First-principles data

| Crystal | Space group | Case | Theory | Remark | Orientationally averaged effective hole mass (harmonic average) [m0] |
|---|---|---|---|---|---|
| C4H5N3O5 | P-1, triclinic | -3.6% biaxial strain in the (001) plane, other dimensions held | r2SCAN+D3(BJ) | doubtful | 3.720 |